r²SCAN gives ScInS2 [R-3m] an ion-clamped dielectric constant of 9.53, an ionic permittivity of 59.8, a RI of 3.09, an optical anisotropy Δn of 0.198, a normal-incidence reflectivity from ε∞ of 0.261 and an optical polarizability of 16.0 Å³ per formula unit.
r²SCAN+SOC predicts that valence-band holes in PtMgO₃ [No. 161] (remark: The undoped crystal's own electrons and holes change the coefficient by 10 μV/K or more up to 10¹⁸ per cm³ at 900 K, and the second set's often at heavier doping and lower temperature too. Those values hang on the gap, and on giving electrons and holes the same relaxation time. r2SCAN usually makes a gap too narrow. HSE06 gives these bands a gap of 2.71 eV) has a Seebeck coefficient S at T = 600 K and doping concentration 1e+18 cm⁻³ of 777 uV/K, a Seebeck coefficient S at T = 600 K and doping concentration 1e+19 cm⁻³ of 579 uV/K, a Seebeck coefficient S at T = 600 K and doping concentration 1e+20 cm⁻³ of 381 uV/K and a Seebeck coefficient S at T = 600 K and doping concentration 1e+21 cm⁻³ of 189 uV/K.
r²SCAN gives monoclinic Cu₂SiS₃ [No. 9] a second-order elastic constant C46 of 12.6 GPa.
r²SCAN+U gives RhFeCa₃O₆ [No. 167] (T = 300 K) a lattice thermal conductivity (κl) along [100] of 3.5 W/(m·K), a κL along b of 3.5 W/(m·K) and a κL along c of 6.2 W/(m·K).
r²SCAN predicts that SnHg₂SiP₄ [No. 82] (remark: signs depend on the cell's orientation) has a piezoelectric coefficient d14 of 4.9 pC/N, a piezoelectric coefficient d15 of -1.4 pC/N, a piezoelectric coefficient d31 of -0.6 pC/N and a piezoelectric coefficient d36 of -4.2 pC/N.
r²SCAN+U predicts that CoBa₂SbO₆ [No. 139] (T = 600 K) has a median mean free path of heat-carrying phonons of 9.5 nm, a median velocity of the phonons responsible for heat conduction of 3.2 km s⁻¹ and a median phonon lifetime (heat-carrying modes) of 3.0 ps.
r²SCAN gives AgO [No. 14] (T = 300 K) a phonon frequency at which cumulative κ_lat reaches 50% of the total of 69 cm⁻¹ and a phonon frequency at which cumulative κ_lat reaches 90% of the total of 208 cm⁻¹.
r²SCAN gives IrZrSr₂O₆ [No. 87] a μ_Ir of 0.46 μ_B.